Simulation summary

ordered Sn0.5Ge0.5Te (space group No. 160)
functional: r²SCAN+rVV10
formation energy from the elements: -0.15 eV atom⁻¹

MgZnPtO4 (space group No. 74)
functional: DFT-HSE06
calculated band gap: 2.73 eV

tetragonal Mn2Sb (space group P4/nmm), (001) surface, slab: large
functional: DFT-r2SCAN
r²SCAN ΔE_ads(H): 0.20 eV
r²SCAN ΔE_ads(Cl): -1.50 eV
r2SCAN-calculated ΔΔE_ads(H − Cl): 1.70 eV

Li4Ag19GaBr24 (space group No. 156)
functional: r²SCAN+D4
formation energy from the elements: -0.60 eV atom⁻¹

TaNF2 (space group P-6m2)
functional: r²SCAN+rVV10
bulk modulus B0: 70 GPa

AlGeP (space group No. 156)
functional: DFT-r2SCAN
lowest antisite pair formation energy: 1.22 eV

tricalcium tungstate (space group No. 146), neutral oxygen vacancy, O-rich limit
functional: r²SCAN+U
ΔEf: 5.98 eV

RbCu2VSeS3 (space group No. 40)
functional: DFT-r2SCAN
net magnetization: 0.00 μB/atom